DFT results

formula, method, static dipole moment [D], HOMO energy [eV], calculated frontier orbital energy gap [eV], zero-point energy (ZPE) [kJ mol⁻¹], standard entropy S° at 298 K [J/(mol K)]
gaseous cyclo[CH2CH2CH2CH2CH2CH2CHCH], PBE0-D3(BJ), 0.42, -6.84, 6.67, 536.9, 362